Ge3Sn (space group C2/m) by DFT (r2SCAN) => N(E) within ~0.2 eV of EF 0.019 states/eV per atom
Cu₅NiSn₂ (space group Pm), +0.8% uniaxial strain along [001] by LAK => N(E) within ~0.2 eV of EF 0.325 states/eV per atom
W5Mo2 (space group I4/mmm), +2.4% biaxial strain in the (001) plane, other dimensions held by DFT (r2SCAN) => N(E) within ~0.2 eV of EF 0.475 states/eV per atom
La₂MnO₆Sn (space group Fm3̄m), at 10 GPa by PBEsol+U (remark: doubtful) => N(E) within ~0.2 eV of EF 0.095 states/eV per atom, spin polarisation of the electronic states near the Fermi level 53.03 %
TiWZn₆ (space group P4/mmm), +2% biaxial strain in the (001) plane by vdW-DF2 => N(E) within ~0.2 eV of EF 0.430 states/eV per atom, strain-induced change in total energy 5.697 meV per atom, average in-plane normal stress (+ tensile, − compressive) 2.947 GPa
F₂NbTe (space group P4/mmm) by WC => N(E) within ~0.2 eV of EF 0.565 states/eV per atom, average electron speed at the Fermi level 4.699 10⁵ m/s
Ba2PdHgO4 (space group P4/mmm) by DFT (LDA) (remark: doubtful) => N(E) within ~0.2 eV of EF 0.253 states/eV per atom
MoSi2-type Ti2Pd (space group I4/mmm) by MS2 => N(E) within ~0.2 eV of EF 0.616 states/eV per atom, average electron speed at the Fermi level 4.343 10⁵ m/s
NiS₂Se₂Ti₂ (space group Cm), -3% uniaxial strain along [100], other dimensions held by DFT-PBEsol => N(E) within ~0.2 eV of EF 0.370 states/eV per atom, strain-induced change in total energy 8.644 meV per atom, uniaxial stress (tension positive) -5.616 GPa
BiCuO₆Sr₂ (space group Fm3̄m) by DFT-PBE => N(E) within ~0.2 eV of EF 0.257 states/eV per atom
Co₂IN (space group P3m1) by DFT-PBE => N(E) within ~0.2 eV of EF 1.070 states/eV per atom, average electron speed at the Fermi level 2.094 10⁵ m/s, largest on-site spin moment 0.001 μB
Ag₂LiTi (space group Fm3̄m), on the lattice of LiTiPt2 by DFT-PBEsol => N(E) within ~0.2 eV of EF 0.863 states/eV per atom, average electron speed at the Fermi level 3.162 10⁵ m/s
NNbTa (space group P4/nmm), -1% biaxial strain in the (110) plane by DFT-PBE => N(E) within ~0.2 eV of EF 0.504 states/eV per atom
CSi₄ (space group C2/m) by DFT-PBE => N(E) within ~0.2 eV of EF 0.296 states/eV per atom
NaCrNbS4 (space group P2/m) by DFT-PBE => N(E) within ~0.2 eV of EF 0.264 states/eV per atom, spin polarisation of the electronic states near the Fermi level -61.22 %, largest on-site spin moment 2.441 μB
delta-WN (space group P-6m2), +2% biaxial strain in the (0001) plane, other dimensions held by SCAN => N(E) within ~0.2 eV of EF 0.482 states/eV per atom, average electron speed at the Fermi level 7.383 10⁵ m/s
CuZr₃ (space group Pm3̄m), -1.5% uniaxial strain along [111], other dimensions held by revPBE => N(E) within ~0.2 eV of EF 1.270 states/eV per atom, average electron speed at the Fermi level 2.800 10⁵ m/s, strain-induced change in total energy 1.981 meV per atom, uniaxial stress (tension positive) -2.022 GPa
CoMn₂Ni (space group Fm3̄m), at 6 GPa by DFT-PBEsol (remark: doubtful) => N(E) within ~0.2 eV of EF 0.753 states/eV per atom, spin polarisation of the electronic states near the Fermi level 33.98 %
WGe₂ (tungsten digermanide) (space group I4/mmm), +4.5% shear strain between [100] and [001] by DFT-PBEsol => N(E) within ~0.2 eV of EF 0.280 states/eV per atom, average electron speed at the Fermi level 4.832 10⁵ m/s, strain-induced change in total energy 14.35 meV per atom, shear stress σs 6.952 GPa
CrMo₃N₄ (space group P6̄m2), +1.6% biaxial strain in the (0001) plane by DFT-PBEsol => N(E) within ~0.2 eV of EF 0.535 states/eV per atom, strain-induced change in total energy 10.77 meV per atom, average in-plane normal stress (+ tensile, − compressive) 10.92 GPa
Co₃FeMnPd₃ (space group P4mm) by RPBE => N(E) within ~0.2 eV of EF 0.939 states/eV per atom, spin polarisation of the electronic states near the Fermi level -64.16 %, largest on-site spin moment 3.744 μB
In2O2Te (space group I4/mmm) by PW91 => N(E) within ~0.2 eV of EF 0.202 states/eV per atom
CdCu₂O₄Sn (space group P4mm) by DFT-PBE => N(E) within ~0.2 eV of EF 0.289 states/eV per atom, spin polarisation of the electronic states near the Fermi level -9.46 %, largest on-site spin moment 0.120 μB
AgAl (space group Cmmm) by DFT-PBE => N(E) within ~0.2 eV of EF 0.283 states/eV per atom, average electron speed at the Fermi level 10.75 10⁵ m/s